Calculated properties

At the WC level, PbCa3O4 [Pm-3m] shows a bulk modulus B0 of 111 GPa.

According to PBEsol, tetragonal FeCo5Al4 [P4/mmm] (remark: without LO-TO splitting) has a highest optical phonon frequency at Γ of 411 cm-1.